Computed values

| Crystal | System | Functional | Remark | Binding energy (positive = bound) relative to interstitial F located 7.2 Å into the Si, with the Fermi level at the Si valence band maximum [eV] | F binding energy referenced to an interstitial site 7.2 Å inside the Si (Fermi level at the center of the Si bandgap, positive if favorable) [eV] | E_b (relative to F_i at 7.2 Å depth in Si, E_F = E_C of Si, positive if bound) [eV] |
|---|---|---|---|---|---|---|
| interface model 2 of SiO2 on Si(001) | Si dangling bond (backed by three Si, a centre of the Pb family) with added F near the interface, in the silicon, 1.1 Å away from interface 1 | DFT-HSE06 | one site in one model; the site was built around H, so may be tight; a lower structure may be missing; not checked against measurements | 2.35 | 2.91 | 2.62 |